According to optB86b-vdW, orthorhombic Cs₂Se₃ in Cmc2₁ has a ΔE_f of -0.90 eV/atom.
At the hybrid DFT (HSE06) level, MgHg2CdTe4 in I-4 shows a computed energy band gap of 1.15 eV.
According to DFT (r2SCAN), monoclinic Cu₂HgSnSe₂S₂ in C2 has a ΔE_f of -0.36 eV/atom.
At the r2SCAN, for one domain at 0 K level, cubic NbCoGe in F4̄3m shows an absolute value of the piezoelectric charge constant d_33 along the c axis of 0.0 pC/N.
At the DFT (r2SCAN) level, orthorhombic Zr₃Co₃Ga in Cmcm shows a superconducting gap variation over the Fermi surface (r2SCAN) of 34 %, a clean-limit coherence length (r2SCAN) of 298 nm, a clean-limit London penetration depth of 71 nm, a twice the first moment of the Eliashberg function α²F(ω) in r2SCAN of 163 meV² and a logarithmic average phonon frequency ω_log in r2SCAN of 15.8 meV.
According to r2SCAN+rVV10, CdTe has an a-axis lattice thermal conductivity at 300 K (r2SCAN, phonon BTE) of 5.58 W/(m·K), a b-axis lattice thermal conductivity at 300 K from the Boltzmann transport equation with r2SCAN of 5.58 W/(m·K), a r2SCAN BTE lattice thermal conductivity along c at 300 K of 5.58 W/(m·K), a r2SCAN BTE mean free path Λ_50 at 50% thermal conductivity accumulation at 300 K of 158.0 nm, an average lattice thermal conductivity κ_L at 300 K without isotope scattering (Boltzmann transport equation, r2SCAN) of 5.72 W/(m·K) and a four-phonon contribution to the total scattering rate of heat-carrying phonons at 300 K (BTE, r2SCAN) of 35.1 %. Experimentally, it has a thermal conductivity of 0.06 W/(cm K) (zincblende) and a thermal conductivity of 5.85 W/(m K) (sphalerite, 300 K).
According to the bands' velocities (r2SCAN, with PBEsol's spin-orbit correction), orthorhombic CaIrSn₂ in Cmcm has an unscreened plasma frequency (r2SCAN, spin-orbit corrected where applicable) of 3.72 eV.
According to DFT (LDA), the (013) surface of Ru2Si in Pnma has a specific surface energy of 2.62 J/m^2.